Simulation summary

Within r²SCAN+rVV10//rev-vdW-DF2, the reaction Mo((CH3)3CN)2(N(CH3)2)2* → Mo((CH3)3CN)2(N(CH3)2)* + N(CH3)2* on Si-terminated hexagonal MoSi2(10-11) (remark: this method puts whole depositions too far uphill) is found to have a reaction energy (each species adsorbed separately) of -1.88 eV.

Within ωB97M-V//r²SCAN+rVV10, the ligand transfer O* + Htfac → O-H* + tfac* (tfac = trifluoroacetylacetonate), which hands tfac to a top Si atom (originally bonded to 4 O) on a-SiO<sub>2</sub> with 1.4 free OH/nm² (1.45 nm² cell) (remark: not checked against measurements; one patch of a glass that a learned potential made; other bonds change too; the site is in a strained three-membered ring; the surface is metastable, as it has a lower form) is found to have a reaction energy (from the separated reactants to the product) of -1.47 eV.

Within r²SCAN+rVV10//rev-vdW-DF2, the reaction Al(iPr-amd)(CH3)* → Al(iPr-amd)* + CH3* on Al/Co-terminated CoAl(110) (iPr-amd: N,N'-diisopropylacetamidinate) (remark: this method puts whole depositions too far uphill; the slab's lower magnetic state isn't used) is found to have a reaction energy (each species adsorbed separately) of -0.69 eV.

the reaction Al(CH3)3Cl* → Al(CH3)3* + Cl* on Mo(111) was studied in RPBE//rev-vdW-DF2 (remark: this method puts whole depositions too far uphill), where its reaction energy (each species adsorbed separately) equals -1.47 eV.